ZnO (hexagonal, P63mc) with 2.78% Ga occupancy on the Zn site (1.2×10²¹ cm⁻³), periodic charge-neutral doping, pristine r2SCAN lattice constants, SOC not included / TASK on r2SCAN geometries (remark: not checked against measurements) / band velocity relative to the undoped band's (corrected for the array's band folding, at the Fermi surface) 1 / spectral weight kept by the unfolded band (at the Fermi surface) 98 % / share of the band on Ga (at the Fermi surface) 2.6 % / share of the band on the replaced atom before doping (at the Fermi surface) 1.2 %
GaAs (F-43m) with Te on 3.7% of the As sites (8.1×10²⁰ cm⁻³), periodic array of neutral dopants, at the undoped r2SCAN lattice, no spin-orbit coupling / HSE06 on r2SCAN geometries (remark: not checked against measurements) / band velocity relative to the undoped band's (corrected for the array's band folding, at the Fermi surface) 1.01 / spectral weight kept by the unfolded band (at the Fermi surface) 98 % / share of the band on Te (at the Fermi surface) 2.7 % / share of the band on the replaced atom before doping (at the Fermi surface) 1.4 %
Si3Ge (P-4m2) doped with tin to 3.8×10²⁰ cm⁻³ (3.12% of the germanium sites), non-SOC calculation, ordered alloy host at its undoped r2SCAN lattice constants, periodic neutral impurity array / LAK on r2SCAN geometries (remark: not checked against measurements) / band velocity relative to the undoped band's (corrected for the array's band folding, conduction band, at the level that one electron per dopant would reach) 1 / spectral weight kept by the unfolded band (conduction band, at the level that one electron per dopant would reach) 100 % / share of the band on Sn (conduction band, at the level that one electron per dopant would reach) 1.3 % / share of the band on the replaced atom before doping (conduction band, at the level that one electron per dopant would reach) 1.3 %
heavily hafnium-doped β-Ga2O3 (C2/m) with dopants occupying 4.17% of the gallium sites (1.6×10²¹ atoms/cm³), neutral dopant in a periodic supercell, site coordinated by 6 O, undoped r2SCAN lattice parameters, Cs site symmetry, without SOC / DFT-r2SCAN (remark: not checked against measurements) / band velocity relative to the undoped band's (corrected for the array's band folding, at the Fermi surface) 0.99 / spectral weight kept by the unfolded band (at the Fermi surface) 97 % / share of the band on Hf (at the Fermi surface) 0.8 % / share of the band on the replaced atom before doping (at the Fermi surface) 2.0 %
Ga-substituted ZnO (P63mc, Zn-site dopant fraction 2.08%, dopant density 8.8×10²⁰ cm⁻³), periodic charge-neutral doping, pristine r2SCAN lattice constants, SOC not included / HSE06 on r2SCAN geometries (remark: not checked against measurements) / band velocity relative to the undoped band's (corrected for the array's band folding, at the Fermi surface) 1.02 / spectral weight kept by the unfolded band (at the Fermi surface) 99 % / share of the band on Ga (at the Fermi surface) 1.7 % / share of the band on the replaced atom before doping (at the Fermi surface) 1.0 %
4H-SiC (P63mc) with Al on 2.08% of the C sites (1.0×10²¹ cm⁻³), periodic array of neutral dopants, site beside 4 Si (hexagonal), at the undoped r2SCAN lattice, site symmetry 3m, no spin-orbit coupling / HSE06 on r2SCAN geometries (remark: not checked against measurements; another form is close in energy, and other methods may prefer it) / band velocity relative to the undoped band's (corrected for the array's band folding, valence band, at the level that one hole per dopant would reach) 0.80 / spectral weight kept by the unfolded band (valence band, at the level that one hole per dopant would reach) 75 % / share of the band on Al (valence band, at the level that one hole per dopant would reach) 0.5 % / share of the band on the replaced atom before doping (valence band, at the level that one hole per dopant would reach) 1.6 %
heavily tungsten-doped β-Ga2O3 (C2/m) with dopants occupying 4.17% of the gallium sites (1.6×10²¹ atoms/cm³), neutral dopant in a periodic supercell, site coordinated by 6 O, undoped r2SCAN lattice parameters, Cs site symmetry, without SOC / LAK on r2SCAN geometries (remark: not checked against measurements; dopant states pin the Fermi level, so the carrier count is an estimate) / band velocity relative to the undoped band's (corrected for the array's band folding, conduction band, at the level that one electron per dopant would reach) 0.99 / spectral weight kept by the unfolded band (conduction band, at the level that one electron per dopant would reach) 97 % / share of the band on W (conduction band, at the level that one electron per dopant would reach) 0.8 % / share of the band on the replaced atom before doping (conduction band, at the level that one electron per dopant would reach) 2.1 %
F-43m InP containing 6.1×10²⁰ cm⁻³ of Si_P defects (3.12% of P sites), without spin-orbit coupling, r2SCAN+rVV10 cell size and shape kept as before doping, periodically spaced neutral dopants / HSE06 on r2SCAN geometries (remark: not checked against measurements) / band velocity relative to the undoped band's (corrected for the array's band folding, at the Fermi surface) 1 / spectral weight kept by the unfolded band (at the Fermi surface) 77 % / share of the band on Si (at the Fermi surface) 7.6 % / share of the band on the replaced atom before doping (at the Fermi surface) 2.3 %